First-principles data

[CCSD(T)//PBE0-D3(BJ)] gas-phase reaction Ru(CH2CHCH2)2(cod) → Ru(cod) + CH2CHCH2CH2CHCH2, cod: 1,5-cyclooctadiene (remark: not checked against measurements): ΔHr(T = 298 K) = 297.7 kJ mol⁻¹
[r2SCAN+rVV10] a shorted capacitor of tetragonal (P4mm) KNbO3 (001) between TiC(001) electrodes, 16 cation planes thick, ending in NbO2 below and KO above, rock-salt TiC strained to fit the film, abrupt single-domain model, polarized toward the top interface (remark: not checked against measurements): mean bulk cation–anion polar displacement along the out-of-plane direction = 0.14 angstrom
[r2SCAN with spin–orbit coupling + Boltzmann transport with a constant mean free path] In2IrLa (Cmcm), at the r2SCAN equilibrium geometry, lattice constants ordered a < c < b (remark: the same calculation in r2SCAN missed its lab check; the mean Hall coefficient's sign depends on the scattering that is assumed): 295 K ordinary Hall coeff. (low field, B along a, − for electrons, + for holes) = -6.98 ×10⁻¹⁰ m³/C, ordinary Hall effect (OHE) coefficient in a weak b-axis magnetic field at 295 K (negative for electrons) = 1.05 ×10⁻¹⁰ m³/C, ordinary part of the weak-field Hall coefficient at 295 K for H//c (RH < 0 if electron-like) = -2.33 ×10⁻¹⁰ m³/C, direction-averaged ordinary low-field Hall coefficient RH at 295 K (negative for electrons) = -2.75 ×10⁻¹⁰ m³/C
[r²SCAN] polar orthorhombic Hf0.5Zr0.5O2 (space group Pca2_1) with 3.12% of the cations replaced by In and 3.12% by Ta, fully relaxed Hf15Zr15InTaO64 supercell, one special quasi-random structure (remark: not checked against measurements): a-axis length = 5.267 angstrom, b-axis lattice parameter = 5.048 angstrom, unit-cell parameter c = 5.079 angstrom
[LAK] Al on Hf's site in a stack of monoclinic HfO2(010) between TiN(001) electrodes with 7.5 more O per nm², 3.4 Å from the electrode's outer plane at interface 1, in the monoclinic HfO2, at a site bonded to 7 O, 9.4×10¹³ per cm² (remark: one site in one model; the defect moves or rebonds away from this site; includes a wider rearrangement of the stack; not checked against measurements): formation energy at the Fermi level of the electrode, with fcc Al and hcp Hf as reservoirs = 2.20 eV
[PBEsol ΔSCF on r2SCAN+rVV10 geometries] dried amorphous SiO2 surface with strained, exposed Si and a free OH density of 1.4 nm⁻², C atom (in C3H6O; bonded to 3 H and C; 0.2 Å above the adsorbate-free surface's top heavy atom) of reacted acetone (inserted into a surface Si-O bond), areal coverage of 0.69 per square nanometer (remark: its lab check passed, but had no case like this; one small patch, and a learned potential made the glass; the surface is metastable, as it has a lower form; other products may be lower): binding energy Eb of the carbon 1s level with respect to the vacuum level of the surface without adsorbates (calibrated to one measured line) = 290.51 eV
[CCSD(T)//ωB97X-D3(BJ)] the gas-phase dissociative electron attachment e⁻ + CrI → Cr + I⁻ (remark: not checked against measurements): thermochemical reaction threshold ΔE(0 K) = -0.29 eV
[optB88-vdW//rev-vdW-DF2] Ti(CH3CH(CH3)O) adsorbed on Al-terminated γ-TiAl(110) (remark: the same calculation in rev-vdW-DF2 missed its lab check): energy of formation from Ti(s), CH4(g), H2O(g) and H2(g) = 0.41 eV
[HISS] an O vacancy near the interface of SiO2 on Si0.75Ge0.25(110) strained to Si, 4.7 Å into the amorphous SiO2 from interface 2, at a site bonded to 2 Si (remark: one site in one model; one charge is only metastable; the same calculation in HSE06 missed its lab check): ε(+2/0) − E_VBM, Si0.75Ge0.25 = -1.11 eV, ε(+1/0) − E_VBM, Si0.75Ge0.25 = -2.69 eV
[r2SCAN+rVV10] P21/c monoclinic phase of ZrO2 with Mg dopants at 3.12% of cation sites and charge-neutralizing O vacancies at 1.56% of sites, in-plane cell vectors of the polar phase's (001) plane scaled by +2% biaxial strain, own orientation of lowest energy, one special quasi-random Zr31MgO63 cell (remark: not checked against measurements): shortest pseudocubic lattice parameter = 5.153 angstrom, intermediate pseudocubic lattice parameter = 5.160 angstrom, max(apc, bpc, cpc) = 5.367 angstrom
[r2SCAN+rVV10] a-Si3N4 with 4.3 NH2/nm² and 4.3 NH/nm², pyridine adsorbed, in-plane cell area 1.16 nm² (remark: one patch of a glass that a learned potential made; the slab has a lower form): shortest distance from the molecule's N to the surface's Si = 2.22 angstrom, sum of the Bader net atomic charges over the adsorbed molecule = 0.00 e
[LDA + Kubo-Greenwood on PBEsol geometries] Mo60Si15N25 (amorphous), generated by the melt-quench method, ionic motion neglected (remark: the same calculation in r2SCAN missed its lab check on glasses; a learned potential made the glass): ρ(T → 0) = 162 μΩ cm
[ωB97M(2)//ωB97M-V] the gas-phase reaction BH2(iBu) → BH3 + Me2C=CH2 (remark: the same calculation in ωB97M-V missed its lab check; the saddle lies below the separated products): ΔH‡_298K for a single step = 62.8 kJ mol⁻¹
[PBEsol + defect scattering theory] rhodium metal (Fm-3m), substitutional Mg dopant (MgRh): specific residual resistivity (dilute limit) = 3.10 μΩ cm per at.%
[rev-vdW-DF2//r2SCAN+rVV10] SiCl4 adsorbed on bare amorphous HfO2, coverage 0.84 per nm², intact (remark: not checked against measurements; one small patch, and a learned potential made the glass; at best metastable, as a reacted form is lower in r2SCAN+rVV10): electronic adsorption energy ΔE_ads, exothermic negative = -1.26 eV
[HSE06-D3(BJ)//r2SCAN+rVV10] (010) surface of fluorinated β-Ga2O3, 11.6 F atoms/nm², reaction Ga* + 3 F* + PMe3(g) → Ga vacancy + GaF3(PMe3)(g) at a top Ga atom (originally bonded to 3 F and 2 O), 1.37 nm² slab cell (remark: not checked against measurements; the surface is metastable, as it has a lower form): ΔE_rxn per atom removed (overall reaction) = 2.56 eV
[r2SCAN ΔSCF on r2SCAN+rVV10 geometries] bare Co(0001) surface, C atom (in C8H10O2Ru; bonded to 3 C and Ru; one of 2 alike) of the adsorbed product of the step Ru(dmbd)(CO)3 → Ru(dmbd)(CO)2* + CO* (dmbd = 2,3-dimethylbutadiene), areal coverage of 1.19 per square nanometer (remark: not checked against measurements; the product may have lower forms; a charge-transfer final state, so the main line may lie higher): core-level C 1s binding-energy shift (relative to C bonded to 3 C and Ru in gaseous Ru(dmbd)(CO)3, after adding the adsorbate-free surface's work function) = -1.41 eV, final-state (screening) part of the C 1s shift (relative to C bonded to 3 C and Ru in gaseous Ru(dmbd)(CO)3, after adding the adsorbate-free surface's work function) = -1.97 eV
[r²SCAN] 4H-SiC (P63mc) with a substitutional Bi concentration of 1.3×10²¹/cm³ (2.78% of C lattice sites), periodic array of neutral dopants, site beside 4 Si (hexagonal), at the undoped r2SCAN lattice, site symmetry 3m (remark: not checked against measurements; another form is close in energy, and other methods may prefer it): direction-averaged linear strain of the lattice at zero stress = 1.139 %, fractional change in the c lattice constant if the supercell were relaxed = 1.185 %, in-plane lattice strain (⊥ c) on relaxing the cell = 1.115 %, dopant lattice expansion coefficient β = (Δa/a)/N = 8.47 Å3, computed change in Eg due only to the lattice strain from the dopants = -0.001 eV
[transition-state theory with Eckart tunneling on PBE0-D3(BJ)//ωB97X-D3(BJ)] the gas-phase ligand exchange SiCl(CH3)3 + AlCl3 → SiCl2(CH3)2 + Al(CH3)Cl2 (remark: not checked against measurements): log10 of the high-pressure-limit rate constant (cm³ molecule⁻¹ s⁻¹) at 100 °C = -32.2, log10 of the high-pressure-limit rate constant (cm³ molecule⁻¹ s⁻¹) at 200 °C = -28.6, log10 of the high-pressure-limit rate constant (cm³ molecule⁻¹ s⁻¹) at 300 °C = -26.2, log10 of the high-pressure-limit rate constant (cm³ molecule⁻¹ s⁻¹) at 400 °C = -24.6
[B2GP-PLYP-D3(BJ)//ωB97X-D3(BJ)] gas-phase dissociative electron attachment e⁻ + CF3CHFCF3 → i-C3F7⁻ + H, parent molecule: 1,1,1,2,3,3,3-heptafluoropropane (remark: not checked against measurements): thermochemical reaction threshold ΔE(0 K) = 1.77 eV
[transition-state theory on r2SCAN+rVV10] amorphous InGaZnO4 with 6.9 OH per nm², reaction O-H* + HfCl4 → O-HfCl3* + HCl at a full inhibitor layer of aniline (bound by aniline + OH* → C6H6N* + H2O; 4.3 per nm²), 1.16 nm² cell, gas at 10 Pa (remark: not checked against measurements; from a constrained structure, not a true saddle; one patch of a glass that a learned potential made; the slab has a lower form; the top may be a constrained point on the way into the layer; with estimated vibrations): log10 of the site-normalized net reaction rate in s⁻¹ at 150 °C, with competing channels neglected = -12.8, log10 of the site-normalized net reaction rate in s⁻¹ at 250 °C, with competing channels neglected = -10.8, log10 of the site-normalized net reaction rate in s⁻¹ at 350 °C, with competing channels neglected = -9.4
[HSE06] SiO2 on the Si3N4 substrate, Si atom (bonded to 3 O at 1.62 to 1.67 Å and 1 Si at 2.35 Å; 1.4 Å from the defect's centre; 3.1 Å into the amorphous SiO2 from the interface) at an O vacancy (charge 0; 4.0 Å into the amorphous SiO2 from the interface) in a stack (remark: one small model of the interface): IAO partial charge on Si in the ground state = 1.36 e
[HSE06] HfZrO4 (Pc), interstitial H, an ordered alloy, in the lowest form on its migration path (remark: a rival form or path lies close; not checked against measurements): relaxation volume ΔV_rel of the -1 charge state, Fermi energy at the valence band edge = 2.8 Å3, relaxation volume at charge -1, Fermi level at the bottom of the conduction band = 1.1 Å3
[harmonic transition-state theory on rev-vdW-DF2] Cl atom transfer from adsorbed SiClN(CH3)2 to the Si-terminated Mo5Si3(110) surface, leaving SiN(CH3)2* (remark: this method missed its lab check on barriers): log10 kf(200 °C) in s⁻¹ = 7.3, log10 kf(300 °C) in s⁻¹ = 8.3, log10 kf(400 °C) in s⁻¹ = 8.9, base-10 logarithm of the per-site reverse rate constant in s⁻¹ at 300 °C and unit coverages = 3.9
[ωB97X-D3(BJ)] gaseous InMe2(O2CH)⁻, doublet, rearranged, anion of: (formato)dimethylindium: ZPE correction = 2.503 eV
[ωB97M-V//ωB97X-D3(BJ)] H⁻ + Si(SiCl3)Cl2 dissociation channel of isolated Si2HCl5⁻, parent molecule: pentachlorodisilane (remark: not checked against measurements): D(0 K) = 4.03 eV
[HSE06 on r2SCAN+rVV10 geometries] layered hexagonal Al0.67Sc0.33N doped with 16.7 cat% B, held flat, epitaxially strained to the (0001) plane of the wurtzite phase at -2% biaxial strain, single Al24Sc16B8N48 SQS (remark: not checked against measurements): highest occupied level with respect to that of the wurtzite film, using the anions for alignment = 0.29 eV, lowest unoccupied level with respect to that of the wurtzite film, using the anions for alignment = -0.04 eV
[transition-state theory on HSE06-D3(BJ)//r2SCAN+rVV10] amorphous TiO2 with 4.1 OH per nm², reaction Ru(cymene)(chd) → Ru(cymene)* + chd (Ru(cymene)(chd) = (1,3-cyclohexadiene)(p-cymene)ruthenium), 1.46 nm² cell, gas at 10 Pa (remark: r2SCAN+rVV10 missed its lab check on sticking probabilities; a higher saddle may lie on the way; a lower path may exist; a spin crossing wasn't calculated; one patch of a glass that a learned potential made; the saddle covers only part of the step; with estimated vibrations): log10[k(250 °C)/s⁻¹] for the adsorbed precursor state reacting = -1.7
[optB88-vdW//r2SCAN+rVV10] bare NiSi(010) surface, indexed in Pnma with b as the shortest axis, full inhibitor layer of butanethiol (bound by BuSH → C4H9S* + H*), 1.13 nm² surface unit cell, packing density 4.4 molecules/nm² (remark: r2SCAN+rVV10 missed its lab check on layers' densities and losses; the slab has a lower form): mean ΔEr per molecule = -1.85 eV, reaction energy for re-adsorption of the most weakly bound molecule = -1.70 eV
[r2SCAN+rVV10] wurtzite GaN with Mg on 4.17% of the cation sites and Si on 4.17% of the cation sites, stress-free, one quasi-random Ga44Mg2Si2N48 cell (remark: this method missed its lab check): optical dielectric constant normal to the c-axis = 5.28, ε∞ parallel to c = 5.44
[PBE0-D3(BJ)/SMD//B3LYP-D4 with no outer waters] half-cell reaction [VO(OH)(H2O)4]⁺ + H⁺ + e⁻ → [V(OH)2(H2O)4]⁺ in water (remark: the same calculation in ωB97M-V/SMD missed its lab check; the method's mean absolute error on like measurements is 0.38 V): standard potential E° vs. SHE = 0.52 V
[r2SCAN+rVV10] wurtzite-structure GaN with 33.3% of its cation sites occupied by In, (0001) film, +1% biaxial strain, one Ga32In16N48 SQS, lowest-barrier unconstrained switching path found, 48 f.u.: transition-state cell volume normalised by the number of cation sites = 26.04 Å3, c/a (TS) = 1.631, computed band gap (at the transition state) = 1.14 eV